Calculated properties

When the aqueous conversion of [TeO2(H3SiO4)(OH)3]²⁻ (octahedral, singlet, ligand bound by 1 O, protonated at O ×3) to [TeO(H2SiO4)(OH)4]²⁻ (octahedral, singlet, ligand bound by 1 O, protonated at O ×2) (balanced by liquid water; ligand, in any protonation state: silicate) is calculated with ωB97M-V/SMD//B3LYP-D4 with no outer waters (remark: not checked against measurements), the ΔG° at 25 °C is 5.0 kJ mol⁻¹. When the aqueous conversion of [Hf(C3H4O3)(H2O)6]²⁺ (square antiprismatic, singlet, ligand bound by 1 alcohol O and 1 carboxyl O) to [Hf(C3H5O3)(OH)(H2O)4]²⁺ (pentagonal bipyramidal, singlet, ligand bound by 1 alcohol OH and 1 carboxyl O, protonated at coordinated alcohol O) (balanced by liquid water; ligand, in any protonation state: L-lactate) is calculated with ωB97M-V/SMD//B3LYP-D4 with 12 explicit outer waters and a learned potential's vibrations (remark: not checked against measurements; unsure by about 10 kJ/mol), the ΔG° at 25 °C is 6.0 kJ mol⁻¹. When the aqueous conversion of [Sn(H2PO4)2(OH)2(H2O)2] (octahedral, singlet, ligand bound by 2 phosphoryl O, protonated at phosphoryl O ×4) to [Sn(H2PO4)(H3PO4)(OH)3(H2O)] (octahedral, singlet, ligand bound by 2 phosphoryl O, protonated at phosphoryl O ×5) (balanced by liquid water; ligand, in any protonation state: phosphate) is calculated with ωB97M-V/SMD//B3LYP-D4 with no outer waters (remark: not checked against measurements), the ΔG° at 25 °C is 7.0 kJ mol⁻¹. When the aqueous conversion of [ZnBr2(H2O)2] (tetrahedral, singlet) to [ZnBr2(H2O)3] (trigonal bipyramidal, singlet) (liquid water as the balancing species) is calculated with r2SCAN-D4/SMD//B3LYP-D4 with no outer waters (remark: not checked against measurements), the ΔG° at 25 °C is 3.8 kJ mol⁻¹. When the aqueous conversion of [VO(C2H5O7P2)(OH)(H2O)2]²⁻ (distorted octahedral, doublet, ligand bound by 2 phosphoryl O, protonated at alcohol O and phosphoryl O) to [VO(C2H5O7P2)(OH)(H2O)]²⁻ (square pyramidal, doublet, ligand bound by 2 phosphoryl O, protonated at alcohol O and phosphoryl O) (balanced by liquid water; ligand, in any protonation state: 1-hydroxyethane-1,1-diphosphonate) is calculated with LC-ωPBE-D3(BJ)/SMD//B3LYP-D4 with no outer waters (remark: not checked against measurements), the ΔG° at 25 °C is 1.1 kJ mol⁻¹. We ran ωB97M-V/SMD//B3LYP-D4 with no outer waters on the aqueous conversion of [In(C2HO4)(H2O)5]²⁺ (octahedral, singlet, ligand bound by 1 carboxyl O, protonated at carboxyl O) to [In(C2HO4)(H2O)6]²⁺ (pentagonal bipyramidal, singlet, ligand bound by 1 carboxyl O, protonated at carboxyl O) (balanced by liquid water; ligand, in any protonation state: oxalate) (remark: not checked against measurements) and found that its ΔG° at 25 °C is 17.6 kJ mol⁻¹. When the aqueous conversion of [Zr(C2H3O2)2(OH)3]⁻ (distorted pentagonal bipyramidal, singlet, ligand bound by 4 carboxyl O) to [Zr(C2H3O2)2(OH)3(H2O)]⁻ (octahedral, singlet, ligand bound by 2 carboxyl O) (balanced by liquid water; ligand, in any protonation state: acetate) is calculated with PBE0-D3(BJ)/SMD//B3LYP-D4 with no outer waters (remark: not checked against measurements), the ΔG° at 25 °C is -5.2 kJ mol⁻¹. When the aqueous conversion of [TiCl(OH)3(H2O)2]⁻ (distorted octahedral, doublet) to [TiCl(OH)3(H2O)]⁻ (trigonal bipyramidal, doublet) (liquid water as the balancing species) is calculated with ωB97M-V/SMD//B3LYP-D4 with no outer waters (remark: not checked against measurements), the ΔG° at 25 °C is -13.2 kJ mol⁻¹. When the aqueous conversion of [Ni(H2O2)(O2)(H2O)4]⁺ (octahedral, quartet, ligand bound by 1 O and 1 OH, protonated at O and coordinated O) to [Ni(H2O2)(O2)(H2O)3]⁺ (octahedral, doublet, ligand bound by 2 O and 1 OH, protonated at O and coordinated O) (balanced by liquid water; ligand, in any protonation state: peroxide) is calculated with PBE0-D3(BJ)/SMD//B3LYP-D4 with no outer waters (remark: not checked against measurements; a ligand is largely a radical, so the oxidation state is only formal), the ΔG° at 25 °C is 68.5 kJ mol⁻¹. When the aqueous conversion of [Co(C2H3N3)2(H2O)4]³⁺ (octahedral, singlet, ligand bound by 2 ring N, protonated at ring N ×2) to [Co(C2H3N3)(C2H4N3)(OH)(H2O)3]³⁺ (octahedral, quintet, ligand bound by 2 ring N, protonated at ring N ×3) (balanced by liquid water; ligand, in any protonation state: 1,2,4-triazole) is calculated with PBE0-D3(BJ)/SMD//B3LYP-D4 with no outer waters (remark: not checked against measurements), the ΔG° at 25 °C is 32.0 kJ mol⁻¹. We ran LC-ωPBE-D3(BJ)/SMD//B3LYP-D4 with no outer waters on the aqueous conversion of [Sn(C2H6O7P2)(OH)(H2O)]⁻ (distorted seesaw, singlet, ligand bound by 2 phosphoryl O, protonated at alcohol O and phosphoryl O ×2) to [Sn(C2H5O7P2)(H2O)2]⁻ (seesaw, singlet, ligand bound by 2 phosphoryl O, protonated at alcohol O and phosphoryl O) (balanced by liquid water; ligand, in any protonation state: 1-hydroxyethane-1,1-diphosphonate) (remark: not checked against measurements) and found that its ΔG° at 25 °C is 4.2 kJ mol⁻¹. We ran ωB97M-V/SMD//B3LYP-D4 with no outer waters on the aqueous conversion of [Pt(SO4)(OH)2(H2O)3] (octahedral, singlet, ligand bound by 1 sulfuryl O) to [Pt(HSO4)(OH)3(H2O)2] (octahedral, singlet, ligand bound by 1 sulfuryl O, protonated at sulfuryl O) (balanced by liquid water; ligand, in any protonation state: sulfate) (remark: not checked against measurements) and found that its ΔG° at 25 °C is 3.4 kJ mol⁻¹. When the aqueous conversion of [Hf(C4H5NO4)(OH)2(H2O)3] (dodecahedral, singlet, ligand bound by 1 amine N and 2 carboxyl O) to [Hf(C4H5NO4)(OH)2(H2O)] (octahedral, singlet, ligand bound by 1 amine N and 2 carboxyl O) (balanced by liquid water; ligand, in any protonation state: iminodiacetate) is calculated with PBE0-D3(BJ)/SMD//B3LYP-D4 with no outer waters (remark: not checked against measurements), the ΔG° at 25 °C is -26.0 kJ mol⁻¹. We ran LC-ωPBE-D3(BJ)/SMD//B3LYP-D4 with no outer waters on the aqueous conversion of [Ti(C4H5O6)(OH)2(H2O)2]⁺ (distorted octahedral, singlet, ligand bound by 1 alcohol O and 1 alcohol OH, protonated at carboxyl O ×2 and coordinated alcohol O) to [Ti(C4H5O6)(OH)2(H2O)3]⁺ (octahedral, singlet, ligand bound by 1 carboxyl O, protonated at alcohol O ×2 and carboxyl O) (balanced by liquid water; ligand, in any protonation state: L-tartrate) (remark: not checked against measurements) and found that its ΔG° at 25 °C is 14.8 kJ mol⁻¹. We ran r2SCAN-D4/SMD//B3LYP-D4 with no outer waters on the aqueous conversion of [La(C2O4)2(H2O)4]⁻ (dodecahedral, singlet, ligand bound by 4 carboxyl O) to [La(C2O4)2(H2O)5]⁻ (square antiprismatic, singlet, ligand bound by 3 carboxyl O) (balanced by liquid water; ligand, in any protonation state: oxalate) (remark: not checked against measurements) and found that its ΔG° at 25 °C is 10.9 kJ mol⁻¹. We ran ωB97M-V/SMD//B3LYP-D4 with no outer waters on the aqueous conversion of [Fe(C2O4)(OH)(H2O)3]⁻ (octahedral, quintet, ligand bound by 2 carboxyl O) to [Fe(C2O4)(OH)(H2O)]⁻ (tetrahedral, quintet, ligand bound by 2 carboxyl O) (balanced by liquid water; ligand, in any protonation state: oxalate) (remark: not checked against measurements) and found that its ΔG° at 25 °C is 11.3 kJ mol⁻¹. When the aqueous conversion of [Mn(SO4)(OH)(H2O)4]⁻ (distorted octahedral, sextet, ligand bound by 1 sulfuryl O) to [Mn(SO4)(OH)(H2O)2]⁻ (tetrahedral, sextet, ligand bound by 1 sulfuryl O) (balanced by liquid water; ligand, in any protonation state: sulfate) is calculated with LC-ωPBE-D3(BJ)/SMD//B3LYP-D4 with no outer waters (remark: not checked against measurements), the ΔG° at 25 °C is -10.3 kJ mol⁻¹. We ran PBE0-D3(BJ)/SMD//B3LYP-D4 with no outer waters on the aqueous conversion of [Ce(H3SiO4)2(H2O)6]⁺ (square antiprismatic, doublet, ligand bound by 2 O, protonated at O ×6) to [Ce(H3SiO4)2(H2O)4]⁺ (octahedral, doublet, ligand bound by 2 O, protonated at O ×6) (balanced by liquid water; ligand, in any protonation state: silicate) (remark: not checked against measurements) and found that its ΔG° at 25 °C is 4.8 kJ mol⁻¹. When the aqueous conversion of [Mn(C2H8N2)2(H2O)2]²⁺ (octahedral, sextet, ligand bound by 4 amine N) to [Mn(C2H8N2)2(H2O)]²⁺ (trigonal bipyramidal, sextet, ligand bound by 4 amine N) (balanced by liquid water; ligand, in any protonation state: ethylenediamine) is calculated with r2SCAN-D4/SMD//B3LYP-D4 with no outer waters (remark: not checked against measurements), the ΔG° at 25 °C is 8.7 kJ mol⁻¹. When the aqueous conversion of [Hf(C8H4O4)(OH)2(H2O)3] (distorted pentagonal bipyramidal, singlet, ligand bound by 2 carboxyl O) to [Hf(C8H5O4)(OH)3(H2O)2] (octahedral, singlet, ligand bound by 1 carboxyl O, protonated at carboxyl O) (balanced by liquid water; ligand, in any protonation state: phthalate) is calculated with ωB97M-V/SMD//B3LYP-D4 with no outer waters (remark: not checked against measurements), the ΔG° at 25 °C is 1.6 kJ mol⁻¹. We ran r2SCAN-D4/SMD//B3LYP-D4 with no outer waters on the aqueous conversion of [Sn(C6H5O2)(H2O)2]⁺ (distorted seesaw, singlet, ligand bound by 1 phenolic O and 1 phenolic OH, protonated at coordinated phenolic O) to [Sn(C6H5O2)(H2O)3]⁺ (seesaw, singlet, ligand bound by 1 phenolic O, protonated at phenolic O) (balanced by liquid water; ligand, in any protonation state: catecholate) (remark: not checked against measurements) and found that its ΔG° at 25 °C is 17.3 kJ mol⁻¹. We ran r2SCAN-D4/SMD//B3LYP-D4 with no outer waters on the aqueous conversion of [Co(C5H7NO4)(H2O)3] (octahedral, quartet, ligand bound by 1 amine N and 2 carboxyl O) to [Co(C5H7NO4)(H2O)5] (octahedral, quartet, ligand bound by 1 carboxyl O) (balanced by liquid water; ligand, in any protonation state: L-glutamate) (remark: not checked against measurements) and found that its ΔG° at 25 °C is 27.8 kJ mol⁻¹. We ran ωB97M-V/SMD//B3LYP-D4 with no outer waters on the aqueous conversion of [Pb(H3SiO4)2(H2O)2] (distorted seesaw, singlet, ligand bound by 2 O, protonated at O ×6) to [Pb(H3SiO4)(H4SiO4)(OH)(H2O)] (seesaw, singlet, ligand bound by 1 O and 1 OH, protonated at O ×6 and coordinated O) (balanced by liquid water; ligand, in any protonation state: silicate) (remark: not checked against measurements) and found that its ΔG° at 25 °C is 8.8 kJ mol⁻¹. We ran LC-ωPBE-D3(BJ)/SMD//B3LYP-D4 with no outer waters on the aqueous conversion of [Mn(C2H3N3)2(H2O)4]²⁺ (octahedral, sextet, ligand bound by 2 ring N, protonated at ring N ×2) to [Mn(C2H3N3)2(H2O)3]²⁺ (trigonal bipyramidal, sextet, ligand bound by 2 ring N, protonated at ring N ×2) (balanced by liquid water; ligand, in any protonation state: 1,2,4-triazole) (remark: not checked against measurements) and found that its ΔG° at 25 °C is 14.7 kJ mol⁻¹.